DFT results

Task: estimate the rev-vdW-DF2 result for CH2CH adsorbed on Al/Cu-terminated η2-CuAl(001) (axes b < c < a).
Answer: nearest-neighbour C_ads–Al_surf distance 2.02 Å, internal C-H bond length of the adsorbate 1.11 Å and C–C bond length in the adsorbate 1.54 Å

Q: What does hybrid DFT (HSE06) give for S on As's site next to interstitial H in zinc-blende GaAs (F-43m) (net spin 0 μB at charge +2 and 1 μB at charge +1, in a metastable form at charge +1) (remark: one charge is never the lowest (negative U); the pair isn't bound at some charges; such values missed their lab check)?
A: The lattice relaxation energy in charge state +2, starting from the relaxed structure of charge state +1 is 0.40 eV, the S (q = +2, from the q = +1 geometry) is 20, the effective phonon energy ħΩ in charge state +2, along the +2/+1 configuration coordinate is 20 meV, the lattice relaxation energy in charge state +1, starting from the relaxed structure of charge state +2 is 0.33 eV, the S (q = +1, from the q = +2 geometry) is 18 and the effective phonon energy ħΩ in charge state +1, along the +2/+1 configuration coordinate is 18 meV.

Q: What does ωB97M-V/SMD//B3LYP-D4 give for the second intermediate in the aqueous cleavage of the Si-C bond of Si(OH)3-CH3 (a cluster model of a low-k organosilicate) by acid hydrolysis with H3O⁺ (4 further explicit waters, etchant at 1 mol/L, dissociative path; at this point: with the bond broken and nothing in its place)?
A: The IAO charge on the central Si atom is 1.93 e and the partial charge on the leaving carbon from intrinsic atomic orbital analysis is -0.68 e.

Q: What does r2SCAN+rVV10 give for an unsupported (001) nanosheet comprising 6 cationic layers of t-Hf₀.₅Zr₀.₅O₂ (P42/nmc) (Miller indices referred to a 3.6 × 3.6 × 5.2 Å cell, alternating Hf and Zr planes, 1 HF adsorbed per 26 Å² cell on each surface) (remark: not checked against measurements; the film left that phase as it relaxed, and what it became depends on the search; sensitive to the arrangement of H)?
A: The average bond distance in metal layer 1 counting from the face with the higher vacuum energy is 2.094 Å, the average bond distance in metal layer 2 counting from the face with the higher vacuum energy is 2.115 Å, the average bond distance in metal layer 3 counting from the face with the higher vacuum energy is 2.117 Å, the average bond distance in metal layer 4 counting from the face with the higher vacuum energy is 2.117 Å, the average bond distance in metal layer 5 counting from the face with the higher vacuum energy is 2.116 Å and the average bond distance in metal layer 6 counting from the face with the higher vacuum energy is 2.092 Å.

Q: What does r2SCAN+rVV10 give for rutile-type TiO₂ with 1 Ga and 1 P substituted on the Ti sublattice per 16-formula-unit cell (space group P1, fully optimized lattice, most stable atomic arrangement found) (remark: not checked against measurements; the rutile cell can't hold a distortion that may lower it)?
A: The effective coordination number (ECN) of phosphorus is 4, the maximum P displacement from the ideal position is 0.62 Å, the mean distance between gallium and its coordinating neighbours is 1.980 Å, the shortest Ga–X bond (X = any bonded atom) is 1.933 Å, the effective coordination number (ECN) of gallium is 5.8 and the maximum Ga displacement from the ideal position is 0.05 Å.

Task: estimate the r2SCAN+rVV10 result for the reaction HF(g) → HF(surface, split or whole) on bare m-ZrO₂(001) + 0.9 HF(ads)/nm² in a rearranged geometry (periodic surface cell, 1.07 nm² in area) (remark: not checked against measurements).
Answer: mean reaction energy between zero coverage and this coverage -2.75 eV

Q: What does DFT (r2SCAN) give for a Bi-for-Al substitution in sapphire (Al₂O₃) (net magnetization 0 μB (q = 0), 1 μB (q = -1))?
A: The generalized coordinate change ΔQ, charge states 0/-1 is 3.57 amu^½ Å and the maximum displacement of any atom between the q = 0 and q = -1 geometries is 0.22 Å.

Q: What does LAK on r2SCAN geometries give for F-43m BP containing 6.7×10²⁰ cm⁻³ of Se_P defects (1.56% of P sites) (neutral dopants on a regular lattice, r2SCAN cell of the dopant-free crystal, SOC off) (remark: the same calculation in HSE06 missed its lab check)?
A: The m*_opt (undoped host, rigid bands, same electron concentration) is 0.378 mₑ and the unscreened plasmon energy of the undoped host at matched electron density in the rigid-band approximation (RBA) is 1.56 eV.

Task: estimate the LDA on r2SCAN+rVV10 geometries result for the Cu(001)/P4mm-PbZr₀.₅Ti₀.₅O₃(001)/Cu(001) junction in short circuit (16 cation planes thick, ending in (Zr,Ti)O2 below and PbO above, ordered alloy, fcc Cu strained to fit the film, single domain) (remark: not checked against measurements; an interface reacted; a band edge may be pinned at the Fermi level; such voltages were far off in lab checks, mostly with the wrong sign).
Answer: internal bias voltage at zero displacement field (top minus bottom electron barrier height) 0.11 V

Q: What does r2SCAN+rVV10 with HSE06 band edges give for C on Se's site in cristobalite-like GeSe2 (I-42d) (remark: a charge may not be stable)?
A: The E(+/2+) - E_VBM is 0.14 eV and the E_CBM - E(+/2+) is 2.23 eV.

Q: What does DFT (r2SCAN) give for interstitial Li adjacent to a Zr-for-Si substitution in quartz (SiO₂) (P3₂21) (energetically preferred configuration in each charge state) (remark: not checked against measurements)?
A: The ΔV_rel (q = +1, EF = EV) is 23.2 Å³, the relaxation volume in charge state +1 with the Fermi level at the conduction band minimum is 38.1 Å³, the dE_f/dε_∥ ((001) biaxial strain, tension positive, charge state +1, EF = E_VBM) is -114 meV/%, the dE_f/dε for uniaxial stress ∥ [100] (ε > 0 in tension, q = +1, EF = E_VBM, min. over orientations) is -85 meV/% and the max. dE_f/dε over orientations (uniaxial stress ∥ [100], tensile ε > 0, q = +1, EF = E_VBM) is 27 meV/%.

Q: What does B3LYP-D4/C-PCM give for the first transition state in the aqueous cleavage of the Zr-O bond of ZrF3-OSi(OH)3 (a cluster model of a silicate of Zr) by HF with H3O⁺ (3 further explicit waters, etchant at 1 mol/L, its parts already together, a path on which the metal first binds the new group; at this point: Zr-F forms)?
A: The length of the Zr–O bond to the leaving group is 1.994 Å, the imaginary frequency magnitude is 65 cm-1, the forming Zr–F bond distance is 2.818 Å and the entering group–reaction centre–leaving group angle is 74 °.

Q: What does DFT (PBEsol) give for the band of the antisymmetric Si-N stretch of NH bonded to two Si (one mode per cell) at the reacting site after the step N-H* + SiH3(NiPr2) → N-SiH3* + HNiPr2 on β-Si₃N₄(0001) with surface densities of 6.0 nm⁻² for NH₂ and 6.0 nm⁻² for NH (computational cell 1.5 nm² in area) (remark: not checked against measurements; the product may have lower forms; rough, from few k-points)?
A: The per-cell infrared absorption intensity summed over x and y in the surface plane is 28 km/mol.

Q: What does r2SCAN+rVV10 give for the band of the Hf-O stretch of OH bonded to two Hf (the lower in wavenumber of 2 such; one mode per cell) at the reacting site before the step O-H* + O-HfCl3* → (O)2HfCl2* + HCl (earlier: HfCl4 binds at O-H and loses Cl as HCl) on hydroxylated m-HfO₂(1̄11) surface (OH coverage: 2.3 nm⁻² terminal, 2.3 nm⁻² bridging) (computational cell 1.3 nm² in area) (remark: such values missed their lab check in r2SCAN+rVV10; less sure, as it couples to atoms that were held)?
A: The harmonic wavenumber is 438 cm-1 and the ω_harm (D in place of H) is 424 cm-1.

Q: What does LAK on r2SCAN geometries give for an O atom (bonded to 2 In and 1 Ga; 3.39 Å from the defect) at an O vacancy holding two H (charge 0; as two H on metals; the missing O was bonded to 4 In; nearest metals In at 2.1 Å, In at 2.2 Å, In at 2.4 Å, In at 2.6 Å and In at 3.8 Å) in amorphous In-Ga-Zn oxide (In:Ga:Zn = 3:1:1) (remark: such values missed their lab check; a learned potential made the glass; the structure isn't a minimum in HSE06)?
A: The oxygen-17 quadrupolar coupling C_Q is 4.82 MHz.

Task: estimate the r2SCAN+rVV10 result for vacancy-compensated, anion-doped Pca2₁ Hf₀.₅Zr₀.₅O₂ with N on 3.12% of anion sites and 1.56% of O sites empty (Hf₁₆Zr₁₆O₆₁N₂ SQS (one configuration), (001) film, in-plane strain -2% biaxial, single domain, long axis labelled 1, polarization axis labelled 3 with its sense taken from the fluorite parent) (remark: not checked against measurements).
Answer: piezoelectric tensor element e31 -0.63 C m⁻², piezoelectric tensor element e32 -1.54 C m⁻², piezoelectric tensor element e15 0.01 C m⁻² and piezoelectric tensor element e24 0.79 C m⁻²